Relaxed structures from a DFT study of Sn on Si's site at the Si core of the Lomer edge dislocation in SiC (F-43m)

They can include metastable forms and reference structures, such as a clean host or a free molecule. Learned potentials proposed many of the starting structures, and made any amorphous part.

The defect in the dipole's cell (C280Si279Sn), relaxed in r2SCAN:
560
Lattice="15.3561 -15.482 -1.5404 15.3562 15.482 1.5401 0 0 12.3218" pbc="T T T"
Si 15.309 -13.823 0
C 13.911 -12.654 0
C 16.965 -12.727 0
Si 15.737 -9.391 0.002
Si 18.798 -9.41 0.012
Si 12.733 -9.319 0
Si 9.727 -9.208 0
C 20.436 -8.351 -0.002
C 14.269 -8.26 0.001
C 17.294 -8.277 0.014
C 8.187 -8.196 0
C 11.267 -8.207 0.001
Si 6.649 -5.164 0
Si 9.726 -5.163 0
Si 12.733 -5.07 0.001
Si 15.727 -4.983 0.001
Si 18.82 -4.945 0.001
Si 21.968 -4.875 0.001
Si 25.126 -4.873 0.001
C 8.188 -4.18 0
C 5.177 -4.063 0
C 11.195 -4.058 0
C 14.161 -3.902 0.001
C 17.214 -3.858 0
C 20.339 -3.788 0
C 26.751 -3.788 0.001
C 23.546 -3.689 0
Si 7.036 -1.045 0
Si 9.336 -1.038 0
Si 4.171 -0.684 0
Si 12.197 -0.676 0
Si 1.121 -0.587 0
Si 15.25 -0.582 0
Si 18.355 -0.515 0
Si 28.731 -0.517 0
Si 21.55 -0.364 0
Si 25.537 -0.364 0
C 15.064 -14.909 1.541
Si 14.072 -11.565 1.54
Si 17.12 -11.632 1.54
C 18.758 -10.56 1.539
C 15.662 -10.488 1.54
C 12.676 -10.375 1.54
Si 8.188 -7.184 1.54
Si 11.272 -7.187 1.541
Si 14.284 -7.192 1.542
Si 17.315 -7.177 1.548
Si 20.436 -7.2 1.541
Si 23.556 -7.191 1.547
C 6.641 -6.179 1.54
C 9.734 -6.178 1.54
C 12.775 -6.116 1.541
C 15.78 -6.072 1.545
C 18.866 -6.07 1.542
C 21.991 -6.03 1.542
Si 8.189 -3.178 1.54
Si 5.249 -3.022 1.541
Si 11.124 -3.016 1.54
Si 14.039 -2.819 1.541
Si 17.095 -2.756 1.541
Si 20.256 -2.664 1.541
Si 26.833 -2.664 1.541
Si 23.545 -2.534 1.541
C 6.771 -2.055 1.541
C 9.602 -2.049 1.54
C 3.928 -1.765 1.542
C 12.444 -1.757 1.541
C 15.464 -1.669 1.541
C 18.559 -1.61 1.54
C 28.528 -1.612 1.541
C 21.771 -1.479 1.54
C 25.316 -1.479 1.541
Si 10.145 1.437 1.541
Si 13.331 1.598 1.541
Si 16.419 1.661 1.54
Si 19.439 1.758 1.54
Si 27.646 1.757 1.541
Si 22.254 2.085 1.54
Si 24.831 2.085 1.54
C 8.204 2.417 1.54
C 11.603 2.655 1.54
C 14.766 2.756 1.54
C 17.817 2.829 1.54
C 20.701 3.047 1.54
C 26.384 3.047 1.54
C 23.543 3.322 1.54
Si 9.771 5.954 1.543
Si 12.911 6.041 1.541
Si 15.987 6.084 1.54
Si 18.995 6.161 1.54
Si 22.002 6.274 1.54
C 11.31 7.135 1.542
C 14.422 7.178 1.541
C 17.456 7.216 1.541
C 20.461 7.273 1.541
Si 18.996 10.407 1.54
Si 12.913 10.535 1.541
Si 16 10.492 1.541
C 14.517 11.621 1.541
C 17.566 11.573 1.541
Si 6.228 1.391 1.572
Si 3.028 1.571 1.565
Si 6.666 5.983 1.556
C 8.213 7.14 1.554
C 4.747 2.536 1.693
Si 15.312 -13.823 3.081
C 13.916 -12.653 3.081
C 16.968 -12.727 3.081
Si 15.747 -9.395 3.081
Si 18.826 -9.439 3.081
Si 12.738 -9.32 3.08
Si 9.729 -9.208 3.08
C 20.432 -8.35 3.08
C 14.276 -8.263 3.081
C 17.312 -8.3 3.081
C 8.188 -8.197 3.08
C 11.271 -8.208 3.08
Si 6.649 -5.165 3.08
Si 9.727 -5.164 3.08
Si 12.733 -5.07 3.081
Si 15.727 -4.982 3.083
Si 18.82 -4.944 3.081
Si 21.967 -4.875 3.081
Si 25.125 -4.873 3.083
C 8.188 -4.181 3.08
C 5.177 -4.064 3.08
C 11.196 -4.058 3.081
C 14.161 -3.902 3.082
C 17.214 -3.857 3.081
C 20.339 -3.787 3.081
C 26.75 -3.787 3.082
C 23.545 -3.689 3.081
Si 7.041 -1.064 3.092
Si 9.338 -1.042 3.082
Si 4.171 -0.691 3.088
Si 12.197 -0.676 3.081
Si 1.118 -0.593 3.087
Si 15.25 -0.582 3.081
Si 18.355 -0.514 3.081
Si 28.731 -0.516 3.081
Si 21.55 -0.363 3.081
Si 25.537 -0.364 3.081
C 5.902 0.341 3.104
C 10.477 0.377 3.081
C 2.78 0.491 3.094
C 13.577 0.515 3.081
C 16.665 0.576 3.081
C 19.761 0.673 3.081
C 27.324 0.672 3.081
C 22.725 1.069 3.081
C 24.361 1.068 3.081
Si 8.192 3.578 3.081
Si 4.898 3.745 3.119
Si 11.471 3.762 3.08
Si 14.61 3.849 3.081
Si 17.659 3.917 3.081
Si 20.609 4.099 3.081
Si 26.478 4.099 3.08
Si 23.544 4.287 3.08
C 6.596 4.781 3.077
C 9.783 4.787 3.081
C 12.974 4.922 3.081
C 16.068 4.991 3.081
C 19.054 5.107 3.08
C 22.013 5.268 3.081
C 25.074 5.269 3.08
Si 11.301 8.283 3.082
Si 14.408 8.289 3.081
Si 17.444 8.284 3.081
Si 20.459 8.293 3.081
C 12.867 9.409 3.081
C 15.944 9.398 3.081
C 18.953 9.361 3.08
C 9.751 9.457 3.085
Si 14.634 12.722 3.081
Si 17.688 12.656 3.081
C 16.264 13.807 3.081
C 15.066 -14.909 4.621
Si 14.074 -11.565 4.621
Si 17.123 -11.632 4.621
C 18.76 -10.559 4.621
C 15.665 -10.489 4.621
C 12.678 -10.375 4.621
Si 8.189 -7.185 4.62
Si 11.274 -7.188 4.62
Si 14.287 -7.194 4.621
Si 17.324 -7.189 4.621
Si 20.435 -7.2 4.621
Si 23.544 -7.205 4.621
C 6.641 -6.18 4.62
C 9.736 -6.179 4.62
C 12.777 -6.117 4.621
C 15.786 -6.078 4.621
C 18.867 -6.072 4.621
C 21.989 -6.032 4.621
Si 8.192 -3.185 4.624
Si 5.249 -3.028 4.623
Si 11.125 -3.017 4.621
Si 14.038 -2.817 4.621
Si 17.096 -2.755 4.621
Si 20.256 -2.663 4.621
Si 26.833 -2.664 4.621
Si 23.544 -2.534 4.621
C 6.773 -2.068 4.628
C 9.603 -2.051 4.622
C 3.927 -1.771 4.625
C 12.443 -1.756 4.621
C 15.464 -1.668 4.621
C 18.559 -1.609 4.621
C 28.528 -1.612 4.621
C 21.771 -1.478 4.621
C 25.316 -1.479 4.621
Si 6.232 1.424 4.628
Si 10.14 1.435 4.621
Si 3.041 1.588 4.626
Si 13.328 1.598 4.621
Si 16.418 1.662 4.621
Si 19.439 1.758 4.621
Si 27.648 1.757 4.621
Si 22.255 2.085 4.621
Si 24.833 2.085 4.621
C 8.19 2.408 4.621
C 4.778 2.647 4.645
C 11.595 2.655 4.621
C 14.763 2.757 4.621
C 17.816 2.829 4.621
C 20.701 3.048 4.621
C 26.386 3.048 4.621
C 23.544 3.322 4.621
Si 6.622 5.947 4.621
Si 9.755 5.948 4.621
Si 12.904 6.04 4.621
Si 15.984 6.084 4.621
Si 18.994 6.161 4.621
Si 22.003 6.273 4.621
C 8.189 7.115 4.621
C 11.301 7.131 4.621
C 14.418 7.177 4.621
C 17.455 7.215 4.62
C 20.461 7.273 4.62
Si 18.995 10.406 4.621
Si 12.912 10.535 4.622
Si 15.999 10.491 4.621
C 14.516 11.62 4.621
C 17.566 11.571 4.621
Si 15.312 -13.823 6.161
C 13.916 -12.653 6.161
C 16.968 -12.727 6.161
Si 15.747 -9.395 6.161
Si 18.826 -9.439 6.16
Si 12.738 -9.32 6.161
Si 9.729 -9.208 6.161
C 20.432 -8.35 6.161
C 14.276 -8.263 6.161
C 17.312 -8.3 6.16
C 8.188 -8.196 6.161
C 11.271 -8.208 6.161
Si 6.65 -5.168 6.161
Si 9.729 -5.167 6.161
Si 12.734 -5.071 6.16
Si 15.728 -4.982 6.159
Si 18.821 -4.944 6.16
Si 21.966 -4.875 6.16
Si 25.125 -4.873 6.159
C 8.191 -4.187 6.161
C 5.176 -4.07 6.161
C 11.197 -4.06 6.161
C 14.161 -3.902 6.16
C 17.214 -3.857 6.16
C 20.339 -3.787 6.16
C 26.75 -3.788 6.16
C 23.545 -3.689 6.16
Si 7.037 -1.052 6.161
Si 9.336 -1.041 6.161
Si 4.174 -0.687 6.161
Si 12.196 -0.676 6.161
Si 1.121 -0.59 6.161
Si 15.249 -0.582 6.161
Si 18.355 -0.514 6.161
Si 28.732 -0.516 6.161
Si 21.55 -0.363 6.161
Si 25.537 -0.364 6.161
C 5.896 0.363 6.161
C 10.476 0.376 6.161
C 2.794 0.504 6.161
C 13.575 0.515 6.161
C 16.664 0.576 6.161
C 19.761 0.673 6.161
C 27.326 0.672 6.161
C 22.725 1.069 6.161
C 24.362 1.069 6.161
Si 8.188 3.577 6.161
Si 4.907 3.758 6.161
Si 11.468 3.762 6.161
Si 14.608 3.85 6.161
Si 17.658 3.917 6.161
Si 20.609 4.099 6.161
Si 26.479 4.099 6.161
Si 23.544 4.287 6.161
C 6.597 4.784 6.161
C 9.779 4.785 6.161
C 12.971 4.921 6.161
C 16.067 4.991 6.161
C 19.054 5.107 6.161
C 22.014 5.269 6.161
C 25.075 5.269 6.161
Si 11.297 8.28 6.161
Si 14.406 8.288 6.161
Si 17.443 8.283 6.161
Si 20.459 8.293 6.161
C 9.744 9.45 6.161
C 12.864 9.407 6.161
C 15.943 9.397 6.161
C 18.952 9.359 6.16
Si 14.633 12.72 6.162
Si 17.687 12.653 6.163
C 16.261 13.803 6.164
C 15.063 -14.91 7.701
Si 14.072 -11.565 7.702
Si 17.12 -11.632 7.701
C 18.758 -10.56 7.702
C 15.662 -10.488 7.701
C 12.676 -10.374 7.702
Si 8.188 -7.185 7.702
Si 11.272 -7.187 7.702
Si 14.284 -7.192 7.7
Si 17.315 -7.177 7.694
Si 20.436 -7.2 7.701
Si 23.556 -7.191 7.694
C 6.641 -6.18 7.702
C 9.735 -6.179 7.702
C 12.775 -6.116 7.701
C 15.78 -6.072 7.696
C 18.866 -6.07 7.7
C 21.991 -6.03 7.7
Si 8.192 -3.185 7.699
Si 5.249 -3.028 7.699
Si 11.125 -3.017 7.701
Si 14.039 -2.819 7.701
Si 17.095 -2.756 7.701
Si 20.256 -2.664 7.701
Si 26.833 -2.665 7.7
Si 23.545 -2.534 7.701
C 6.773 -2.069 7.694
C 9.603 -2.052 7.7
C 3.927 -1.771 7.698
C 12.444 -1.757 7.701
C 15.464 -1.669 7.701
C 18.559 -1.61 7.701
C 28.528 -1.612 7.701
C 21.771 -1.479 7.701
C 25.316 -1.479 7.701
Si 6.232 1.424 7.694
Si 10.14 1.435 7.701
Si 3.041 1.588 7.696
Si 13.328 1.598 7.701
Si 16.418 1.662 7.701
Si 19.439 1.758 7.701
Si 27.648 1.757 7.701
Si 22.255 2.086 7.701
Si 24.832 2.085 7.701
C 8.19 2.408 7.701
C 4.778 2.647 7.677
C 11.595 2.655 7.701
C 14.763 2.757 7.701
C 17.816 2.829 7.701
C 20.701 3.048 7.701
C 26.386 3.048 7.701
C 23.544 3.322 7.701
Si 6.622 5.947 7.701
Si 9.755 5.948 7.701
Si 12.904 6.04 7.701
Si 15.984 6.084 7.701
Si 18.994 6.161 7.701
Si 22.003 6.274 7.701
C 8.189 7.115 7.701
C 11.301 7.131 7.701
C 14.418 7.177 7.701
C 17.455 7.216 7.701
C 20.461 7.273 7.701
Si 18.994 10.403 7.701
Si 12.911 10.534 7.701
Si 15.998 10.489 7.701
C 14.514 11.618 7.701
C 17.565 11.569 7.701
Si 15.308 -13.823 9.242
C 13.911 -12.654 9.241
C 16.965 -12.727 9.241
Si 15.737 -9.391 9.24
Si 18.798 -9.41 9.229
Si 12.733 -9.319 9.242
Si 9.727 -9.208 9.242
C 20.436 -8.351 9.243
C 14.269 -8.26 9.24
C 17.294 -8.277 9.228
C 8.187 -8.196 9.242
C 11.268 -8.207 9.242
Si 6.649 -5.165 9.242
Si 9.727 -5.164 9.242
Si 12.733 -5.07 9.241
Si 15.727 -4.983 9.24
Si 18.82 -4.945 9.241
Si 21.968 -4.875 9.241
Si 25.126 -4.873 9.24
C 8.188 -4.181 9.242
C 5.177 -4.064 9.242
C 11.195 -4.058 9.242
C 14.161 -3.903 9.241
C 17.214 -3.858 9.241
C 20.339 -3.788 9.241
C 26.751 -3.788 9.241
C 23.545 -3.689 9.241
Si 7.041 -1.065 9.23
Si 9.338 -1.042 9.24
Si 4.171 -0.691 9.235
Si 12.197 -0.676 9.241
Si 1.117 -0.593 9.236
Si 15.25 -0.582 9.241
Si 18.355 -0.515 9.241
Si 28.731 -0.516 9.241
Si 21.55 -0.364 9.241
Si 25.537 -0.364 9.241
C 5.902 0.341 9.218
C 10.477 0.376 9.241
C 2.78 0.491 9.228
C 13.577 0.515 9.241
C 16.665 0.576 9.241
C 19.761 0.673 9.241
C 27.324 0.672 9.241
C 22.725 1.068 9.241
C 24.361 1.068 9.241
Si 8.192 3.578 9.241
Si 4.898 3.745 9.203
Si 11.471 3.762 9.242
Si 14.61 3.849 9.242
Si 17.659 3.917 9.242
Si 20.609 4.099 9.242
Si 26.478 4.099 9.242
Si 23.544 4.287 9.242
C 6.596 4.781 9.246
C 9.783 4.787 9.241
C 12.974 4.922 9.242
C 16.068 4.992 9.242
C 19.054 5.107 9.242
C 22.013 5.269 9.242
C 25.074 5.269 9.242
Si 11.301 8.283 9.24
Si 14.408 8.289 9.241
Si 17.444 8.283 9.242
Si 20.459 8.293 9.242
C 12.867 9.409 9.241
C 15.944 9.398 9.242
C 18.953 9.36 9.242
C 9.751 9.457 9.237
Si 14.633 12.72 9.24
Si 17.687 12.653 9.24
C 16.261 13.803 9.239
C 4.747 2.536 10.629
C 15.063 -14.909 10.782
Si 14.056 -11.563 10.782
Si 17.083 -11.62 10.782
C 15.63 -10.485 10.782
C 12.665 -10.373 10.782
C 18.606 -10.448 10.782
Si 8.187 -7.184 10.782
Si 11.271 -7.187 10.782
Si 14.283 -7.192 10.782
Si 17.317 -7.18 10.782
Si 20.437 -7.198 10.782
Si 23.555 -7.192 10.782
C 6.641 -6.178 10.782
C 9.734 -6.177 10.782
C 12.774 -6.116 10.782
C 15.781 -6.074 10.782
C 18.866 -6.071 10.782
C 21.992 -6.03 10.782
Si 8.189 -3.178 10.783
Si 5.249 -3.022 10.782
Si 11.124 -3.016 10.782
Si 14.039 -2.819 10.782
Si 17.095 -2.757 10.782
Si 20.256 -2.664 10.782
Si 26.833 -2.664 10.782
Si 23.545 -2.534 10.782
C 6.771 -2.055 10.782
C 9.602 -2.049 10.782
C 3.928 -1.765 10.781
C 12.444 -1.757 10.782
C 15.464 -1.669 10.782
C 18.559 -1.611 10.782
C 28.528 -1.612 10.781
C 21.771 -1.479 10.782
C 25.317 -1.479 10.782
Si 6.228 1.391 10.75
Si 10.145 1.437 10.782
Si 3.028 1.57 10.757
Si 13.331 1.598 10.781
Si 16.419 1.661 10.782
Si 19.439 1.758 10.782
Si 27.646 1.757 10.781
Si 22.254 2.085 10.781
Si 24.831 2.085 10.781
C 8.204 2.417 10.782
C 11.603 2.655 10.782
C 14.766 2.756 10.782
C 17.817 2.829 10.782
C 20.701 3.047 10.782
C 26.384 3.047 10.782
C 23.543 3.322 10.782
Si 6.666 5.983 10.766
Si 9.771 5.954 10.779
Si 12.911 6.041 10.782
Si 15.987 6.084 10.782
Si 18.995 6.161 10.782
Si 22.002 6.274 10.782
C 8.213 7.14 10.768
C 11.31 7.135 10.781
C 14.422 7.178 10.782
C 17.456 7.216 10.782
C 20.461 7.273 10.782
Si 18.995 10.406 10.782
Si 12.913 10.535 10.781
Si 15.999 10.491 10.782
C 14.516 11.62 10.782
C 17.566 11.572 10.782
C 5.891 0.371 12.322
C 10.478 0.378 12.322
C 2.793 0.509 12.322
C 13.577 0.515 12.322
C 16.665 0.576 12.322
C 19.762 0.673 12.322
C 27.324 0.671 12.322
C 22.725 1.068 12.322
C 24.361 1.068 12.322
Si 8.253 3.596 12.322
Sn 4.95 3.781 12.322
Si 11.49 3.764 12.322
Si 14.616 3.85 12.322
Si 17.661 3.917 12.322
Si 20.609 4.099 12.322
Si 26.471 4.099 12.322
Si 23.541 4.287 12.322
C 9.825 4.791 12.322
C 6.797 4.899 12.322
C 12.987 4.923 12.322
C 16.073 4.992 12.322
C 19.055 5.107 12.322
C 22.012 5.269 12.322
C 25.07 5.269 12.322
Si 11.303 8.283 12.322
Si 14.409 8.289 12.322
Si 17.445 8.284 12.322
Si 20.459 8.293 12.322
C 12.868 9.409 12.322
C 15.945 9.399 12.322
C 18.953 9.361 12.322
C 9.751 9.456 12.322
Si 14.634 12.722 12.322
Si 17.688 12.656 12.322
C 16.264 13.807 12.321
